{"formula": "Ni₄Pt₄Cu", "sg": "I4/mmm", "xc": "PBEsol", "net magnetic moment μ [μ_B/atom]": 0.44}
{"formula": "CrRh₂", "sg": "P6₃/mmc", "case": "(10-10) face, film thickness 4.6 Å", "xc": "r2SCAN", "remark": "doubtful", "net magnetic moment μ [μ_B/atom]": 0.32}
{"formula": "Fe₅NiAl₆", "sg": "Cmmm", "case": "(010) face, film thickness 12.1 Å", "xc": "MS-PBEl", "net magnetic moment μ [μ_B/atom]": 0.46}
{"formula": "Mg3MnO4", "sg": "I4/mmm", "case": "(100) surface, 4.3 Å film", "xc": "HSE12", "remark": "not the ground state", "net magnetic moment μ [μ_B/atom]": 0.62}
{"formula": "VCrGe₂O₈", "sg": "Imm2", "xc": "WC", "net magnetic moment μ [μ_B/atom]": 0.25}
{"formula": "Na₂Fe₂OSe₂", "sg": "I4/mmm", "case": "(100) face, film thickness 4.0 Å", "xc": "HSE12s", "net magnetic moment μ [μ_B/atom]": 1.14}
{"formula": "RhCo", "sg": "I4₁/amd", "xc": "LDA", "net magnetic moment μ [μ_B/atom]": 0.83}
{"formula": "K₂VCl₃F", "sg": "Immm", "xc": "r2SCAN+rVV10", "remark": "not the ground state", "net magnetic moment μ [μ_B/atom]": 0.43}
{"formula": "L12 FePt₃", "xc": "GAM", "net magnetic moment μ [μ_B/atom]": 1.21, "observed": "FePt3 (disordered fcc, Fm-3m): saturation moment per atom 1 μB (disordered by cold working, low temperature)"}
{"formula": "FePt5Zn4", "sg": "P4/mmm", "xc": "r2SCAN", "net magnetic moment μ [μ_B/atom]": 0.37}
{"formula": "FeCo₄Ni₂", "sg": "Cm", "xc": "r2SCAN", "net magnetic moment μ [μ_B/atom]": 1.62}
{"formula": "Co (cobalt)", "sg": "P6/mmm", "xc": "HISS", "remark": "doubtful: the cells may be in different spin or electronic states, so their differences needn't come from the stated change", "net magnetic moment μ [μ_B/atom]": 1.90, "observed": "Co (P63/mmc): saturation moment per atom 1.74 μB"}